Simulation summary

PBE run on Ta2C [Pnnm] finished: magnetic moment per atom = 0.00 μB/atom
r2SCAN run on LiGaAl [Cmmm] finished: magnetic moment per atom = 0.00 μB/atom
r2SCAN run on Cl3KOTa [P2/m] finished: magnetic moment per atom = 0.00 μB/atom
r2SCAN+rVV10 run on CsSc3Bi2Te2 [R-3m] finished: magnetic moment per atom = 0.00 μB/atom
r2SCAN+rVV10 run on AuNaTe [Cmme] finished: magnetic moment per atom = 0.00 μB/atom
PBEsol run on Ir6OsSc [Fm-3m] finished: magnetic moment per atom = 0.00 μB/atom
LDA run on Ta4NiSi [I422] finished: magnetic moment per atom = 0.00 μB/atom
r2SCAN+rVV10 run on BiHgI5 [P4/n] finished: magnetic moment per atom = 0.00 μB/atom
r2SCAN+rVV10 run on CaHIO4 [P1] finished: magnetic moment per atom = 0.00 μB/atom
r2SCAN+rVV10 run on ordered Ba0.5Ca0.5TiO3 [Pmc21] finished: magnetic moment per atom = 0.00 μB/atom
r2SCAN+rVV10 run on LaTe2Tl [R-3m] finished: magnetic moment per atom = 0.00 μB/atom
r2SCAN run on ordered Hf0.5Zr0.5OSe [P21] finished: magnetic moment per atom = 0.00 μB/atom
r2SCAN+rVV10 run on Cs2GeTe3 [C2/m] finished: magnetic moment per atom = 0.00 μB/atom
PBE run on CuLi2Si [P63/mmc] finished: magnetic moment per atom = 0.00 μB/atom
r2SCAN+rVV10 run on As4Be4CaNa [Cmmm] finished: magnetic moment per atom = 0.00 μB/atom
r2SCAN+rVV10 run on Ba2Br2CuS2 [I4/mmm] finished: magnetic moment per atom = 0.00 μB/atom